First-principles data

## MgTiAg₄ (Cmmm, orthorhombic)
rMS-RPBEl results
DOS near EF (about ±0.2 eV): 0.437 states/eV per atom

## BaIrTe (P6̄m2, hexagonal)
HSE06 results
calculated bandgap: 0.00 eV

## LuInB₂O₆ (R3̄, rhombohedral)
r2SCAN results
average volume per atom: 10.9 A^3/atom

## V₆Ge₂P (P6̄2m, hexagonal)
PET-OMat-S (machine-learned potential) results
VRH shear modulus G: 81.31 GPa
Young's modulus E in the Hill approximation: 210.9 GPa
C11: 281.0 GPa
C12: 141.7 GPa
C13: 115.5 GPa
C33: 253.9 GPa

## Y₄Sc (I4/m, tetragonal)
r2SCAN results
phonon-induced electrical resistivity parallel to the basal plane at room temperature: 101.5 μΩ·cm
c-axis resistivity due to electron-phonon scattering at room temperature: 73.00 μΩ·cm
electron-phonon interaction constant lambda: 0.784
mean free path le of conduction electrons at room temperature: 1.607 nm

## W₂IrPt (Pmm2, orthorhombic)
HSE06 results
calculated bandgap: 0.00 eV

## KPtO₆I (P312, trigonal)
r2SCAN results
static k value: 6.8

## BaRu₂AsP (I4mm, tetragonal)
PET-OMAD-S (machine-learned potential) results
remark: without LO-TO splitting
highest-frequency Γ mode without LO–TO splitting: 364 cm-1

## Sr₂AlO₃H (I4mm, tetragonal), +1.5% biaxial strain parallel to (110)
r2SCAN results
strain-induced change in total energy: 4.249 meV/atom
half-trace of the in-plane stress tensor (compression negative): 3.388 GPa

## InGa3Al4N8 (P3m1)
HSE06 results
calculated bandgap: 2.54 eV

## SrPtMg₂Si (I4mm, tetragonal)
r2SCAN results
average volume per atom: 22.1 A^3/atom

## Ca6Mg2N (Fm-3m)
r2SCAN results
DOS near EF (about ±0.2 eV): 0.739 states/eV per atom
VRH shear modulus G: 14.71 GPa
Young's modulus E in the Hill approximation: 37.64 GPa
C11: 38.20 GPa
C12: 23.66 GPa
C44: 23.49 GPa